Simulation summary

rhombohedral Ca₆Mg₇ [R3̄m]; r²SCAN; heat of formation: -0.08 eV atom⁻¹
Y5Mg4Ru [P4/mmm]; r²SCAN; heat of formation: -0.16 eV atom⁻¹
triclinic C₁₂H₈BrClN₂O₄ [P1̄]; r2SCAN+rVV10; heat of formation: -0.18 eV atom⁻¹
monoclinic KFe₃Cl₈ [C2/m]; r2SCAN+U+rVV10; heat of formation: -1.27 eV atom⁻¹